gaseous WH2(CH3C(O)O)Cp by PBE0-D3(BJ)//ωB97X-D3(BJ) => ET − ES 22.6 kJ mol⁻¹
gaseous Ni(CH3N(CH3)NH)Cp by PW6B95-D3(BJ)//ωB97X-D3(BJ) => ET − ES 17.8 kJ mol⁻¹